DFT results

compound & symmetry & functional & result \\
\hline
InTi$_2$ZrC & P4/mmm & DFT (r2SCAN) & mean Bader charge (Zr) 1.40 e; mean Bader charge (Ti) 1.25 e; mean Bader charge (In) -1.53 e; mean Bader charge (C) -2.36 e \\
Cu2ZrTe3 & C2/m & hybrid DFT (HSE06) & calculated band gap 0.30 eV \\